r2SCAN+rVV10 predicts that a free-standing (001) film of 6 cation layers cut from antipolar orthorhombic (Pbca) Hf0.5Zr0.5O2 (indexed on a 10.0 × 5.2 × 5.1 Å cell, Hf and Zr in alternate planes, bare, doped with 2 Gd for Hf and 1 O vacancy per 53 Å² cell, dopants in the outermost cation layer) (remark: not checked against measurements; includes a lasting rearrangement of the host) has a doping reaction energy (reactant: bixbyite Gd2O3, by-product: monoclinic HfO2) of -0.444 eV per Gd and a vacuum-level offset of the doped film minus that of the undoped film (dopant-side face relative to the opposite face) of -0.18 eV.